{"formula": "Na2Ge2Se5", "sg": "Cmcm", "xc": "GLLB-SC", "theoretical difference between the direct and fundamental band gaps (GLLB-SC) [eV]": 0.05}
{"formula": "ilmenite-type magnesium metagermanate", "sg": "R-3", "xc": "GLLB-SC", "theoretical difference between the direct and fundamental band gaps (GLLB-SC) [eV]": 0.08}